Computed values

Formula & System & Functional & Remark & Surface reaction barrier from the adsorbed reactant, E$_{act}$ [eV] & Transition-state energy relative to the separated reactants [eV] & Activation energy of the reverse reaction [eV] & Overall activation energy, largest rise from any state to a later one [eV] \\
\hline
Cl-covered Si(001)-2×1, strained by +3.0% in its plane & reaction SiCl2(g) + Cl* → SiCl3* (insertion in a surface bond) at a surface Si atom, 2.51 nm² cell & ωB97M-V//r2SCAN+rVV10 with a CCSD(T) cluster correction & not checked against measurements & 0.48 & 0.20 & 2.00 & 0.48 \\